Mo replacing Al in alpha-Al₂O₃ (neutral charge state, spin moment 3 μ_B, defect density 1×10²⁰ cm⁻³, orientationally averaged) was studied in r2SCAN + T-matrix and Boltzmann transport (remark: this method missed its lab check; leaves out scattering by the defect's spin or reorientation), where its thermal conductivity (lattice part, 200 K) equals 50.7 W/(m·K), its thermal conductivity (lattice part, 400 K) equals 22.4 W/(m·K) and its thermal conductivity (lattice part, 600 K) equals 15.2 W/(m·K).
Within r2SCAN-D4//ωB97X-D3(BJ), the gas-phase dissociative ionization e⁻ + In(OMe) → In + OCH3⁺ (rearranged) + 2 e⁻ (remark: not checked against measurements) is found to have a thermochemical threshold E_th(0 K) of 10.72 eV.
gaseous SbH2(NEtMe) (name: (ethylmethylamido)dihydridoantimony) was studied in CCSD(T)//ωB97X-D3(BJ) (remark: not checked against measurements; the ion is at best metastable), where its AIE equals 7.57 eV, its electron affinity E(optimized neutral) − E(optimized anion) equals -0.23 eV and its vertical detachment energy of the anion equals 0.90 eV.
Within r2SCAN-D4/SMD//B3LYP-D4, Ge–O bond cleavage in GeF₃-OGe(OH)₃ (a cluster model of GeO₂) by HCl in aqueous solution (associative mechanism, 3 additional explicit waters, preformed etchant complex at 1 mol/L) (remark: this method missed its lab check; in ωB97M-V/SMD it lies below a neighboring minimum, so is no barrier from that side) is found to have a Gibbs free energy of TS3 (H transfer) relative to the separated reactants at 25 °C of -45.3 kJ/mol.